rev-vdW-DF2 run on surface reaction Me-amd(ads) + HCOOH(ads) → HMe-amd(ads) + HCOO(ads) on Ru(10-11), HMe-amd: N,N'-dimethylacetamidine, Me-amd: N,N'-dimethylacetamidinate (remark: this method missed its lab check) finished: barrier height from the separately adsorbed reactants = 0.56 eV